Calculations on CH2CO adsorbed on Rh(100) with rev-vdW-DF2 yield a smallest bond length between C of the adsorbate and Rh of the surface of 2.01 Å, a smallest bond length between O of the adsorbate and Rh of the surface of 2.12 Å, a d_max(C-H) within the adsorbate of 1.10 Å, a C–C bond length in the adsorbate of 1.43 Å and a r(C–O) within the adsorbate of 1.34 Å.